{"formula": "Bi2AuO4Br", "sg": "I4/mcm", "xc": "r2SCAN+rVV10", "average volume per atom [Å^3/atom]": 17}
{"formula": "Li4PdO4", "sg": "Pc", "xc": "r²SCAN", "theoretical min. direct gap [eV]": 1.73}
{"formula": "CeB₃CN₃", "sg": "P-62c", "xc": "PBE", "ΔHf [eV atom⁻¹]": -0.8}
{"formula": "PdCuPb", "sg": "Cmcm", "xc": "r²SCAN", "modulus of rigidity (G) [GPa]": 27, "elastic modulus (E) [GPa]": 75}